Task: estimate the r2SCAN+rVV10 result for fcc Pt(100)/rock-salt PaAs(100).
Answer: work of separation 4.33 J m-2, minimum interfacial distance 2.53 Å and CPD 2.44 eV

Q: What does r2SCAN+rVV10 give for tetragonal HgCdTe2(100) [zincblende (110)]/tetragonal CuGaS2(110), coincidence cell 2?
A: The work of separation is 0.289 J m-2, the minimum interfacial distance is 2.61 Å and the interface dipole (ID) is -0.467 eV.

Task: estimate the DFT-r2SCAN result for copper containing dissolved thallium at 800 kelvin.
Answer: grain boundary segregation free energy -0.687 eV, segregation energy at the most favorable site -1.13 eV and volume increase per atom of solute in solid solution 12.2 Å³

Q: What does DFT-r2SCAN give for Sc2OSe2 (space group C2/m, monoclinic)?
A: The modulus of elasticity in shear is 37 GPa and the E is 95 GPa.

Q: What does r2SCAN+rVV10 give for hexagonal Hf(0001)/hexagonal Ru(0001)?
A: The work of separation is 5.45 J m-2, the minimum interfacial distance is 2.55 Å and the CPD is -0.440 eV.

Task: estimate the r2SCAN+rVV10 result for orthorhombic Rh2O3(100)/kesterite Cu2ZnSnS4(100).
Answer: work of separation 1.32 J m-2, minimum interfacial distance 1.93 Å and interface dipole (ID) -0.0411 eV

Task: estimate the r2SCAN+rVV10 with HSE06 band edges result for a tetragonal MoO2(100)/cubic SiC2N4(111) stack (remark: this method failed a lab check: a barrier's change between two metals on one substrate).
Answer: barrier height ΦBn 3.60 eV and barrier height ΦBp 1.96 eV

Task: estimate the r2SCAN+rVV10 with HSE06 band edges result for W0.5Mo0.5S2/MoSTe bilayer.
Answer: conduction band step from MoSTe to W0.5Mo0.5S2 -0.691 eV

Task: estimate the r2SCAN+rVV10 with HSE06 band edges result for a tetragonal BaTiO3(100)/cubic CoAl2O4(100) stack.
Answer: valence band step from CoAl2O4 to BaTiO3 0.716 eV and conduction band step from CoAl2O4 to BaTiO3 -1.09 eV

Task: estimate the r2SCAN+rVV10 result for cubic GaSb(111)B/rhombohedral ZnGeO3(0001), coincidence cell 2.
Answer: work of separation 1.01 J m-2, minimum interfacial distance 1.95 Å and interface dipole (ID) 0.623 eV

Task: estimate the r2SCAN+rVV10 result for δ-NbN(100)/cubic ScNiSb(100) (remark: this method failed a lab check: work of separation).
Answer: work of separation 1.72 J m-2

Q: What does r2SCAN+rVV10 with HSE06 band edges give for Pnnm CaCl2(110) on P4/nmm LaCuOS(101)?
A: The valence band step from LaCuOS to CaCl2 is -2.09 eV and the conduction band step from LaCuOS to CaCl2 is 2.10 eV.

Q: What does r2SCAN+rVV10 give for tetragonal Nb21S8(110)/rhombohedral Sb(01-15)?
A: The work of separation is 2.84 J m-2, the minimum interfacial distance is 2.73 Å and the CPD is -0.603 eV.

Q: What does r2SCAN+rVV10 with HSE06 band edges give for Fm-3m Cu(100) on I4/mmm Na2HgO2(001) (remark: this method failed a lab check: a barrier's change between two metals on one substrate)?
A: The barrier height ΦBn is 1.13 eV and the barrier height ΦBp is 1.66 eV.

Task: estimate the r2SCAN+rVV10 with HSE06 band edges result for a hexagonal BN(0001)/orthorhombic Al4CO4(110) stack.
Answer: valence band step from Al4CO4 to BN 0.602 eV and conduction band step from Al4CO4 to BN 0.910 eV

Q: What does dielectric-dependent PBE0 give for a-Sc2Sn2O7/4H-SiC (remark: a learned potential made the glass)?
A: The theoretical dielectric film band gap (Eg) is 4.22 eV.